In experiments on Bi2Te3 (R-3m), the ionisation energy is 5.3 eV (photoemission threshold).
Q: What does r²SCAN+rVV10 give for a two-dimensional (2D) nanosheet of tellurobismuthite (dibismuth tritelluride) (3 ML)?
A: The ionization energy is 5.23 eV.